Computed values

Task: estimate the DD-PBE0 on HSE06 geometries result for the complex formed by a substitutional fluorine impurity at the oxygen site and a substitutional germanium impurity at the yttrium site in cubic Y₂O₃ [Ia-3] (charge -1, spin 1/2, on the Y site with 6 O at a mean 2.28 Å, about C1 symmetry, nucleus: Y with 1 F at 2.22 Å and 5 O at 2.23 to 2.34 Å, 3.48 Å from the atom with the most spin) (remark: the isotropic part lacks core polarization).
Answer: ⁸⁹Y isotropic hyperfine coupling constant -10.7 MHz and ⁸⁹Y uniaxial hyperfine constant (A∥ − a_iso)/2 -1.72 MHz